r²SCAN gives the (100) surface of AuCu2SiS4 (I-42m) (10.7 Å film) a mean distance to the nearest neighbour of 2.180 Å, a distance between the film's outermost nuclei of 10.85 Å and a shortest distance between two atoms of 2.074 Å. r²SCAN predicts that C substituting for S (site 1 of 2) in 4H-ZnS (P63mc) (1 in 16) has a substitution energy of 6.35 eV. r2SCAN+SOC predicts that a tungsten-for-niobium substitution (WNb) in YNb₂Al₄ (#139) (substitution level 1/8) (remark: doubtful: it includes the strain energy of another functional's geometry) has a substitution energy of 0.49 eV. GGA-PBEsol gives InSiO₃ (#162) an onset of strong absorption (10 per μm) of 3.235 eV, a reflectance at 589 nm of 14.21 %, a refractive index at 589 nm of 2.208, an extinction coefficient at 589 nm of 0.061, a refractive index at 193 nm of 1.986 and an extinction coefficient at 193 nm of 0.619. HSEsol gives a (11-20)-oriented surface of CsY₂TlSe₄ (#187) (thickness t = 6.2 Å) a computed smallest direct gap of 2.345 eV. HISS gives Rh substituting for Si in Nb5Si3 (P63/mcm) (1 in 12) a density of states within about 0.4 eV of the Fermi level of 0.440 states/eV per atom. r²SCAN predicts that a neutral nitrogen vacancy (VN) (site 3 of 3) in SrLa₂P₂N₆ (#2) (33-atom supercell, elemental reference states) has a formation energy of 2.93 eV. r²SCAN predicts that Na substituting for K (18-fold site) in K2PdO2 (Cmc21) (1 in 12) has a lattice constant a of 3.122 Å, a lattice constant b of 11.07 Å, a lattice constant c of 9.431 Å, a mean distance from the doped site to its 2 nearest neighbours of 2.366 Å and a change in volume per atom of -1.253 %.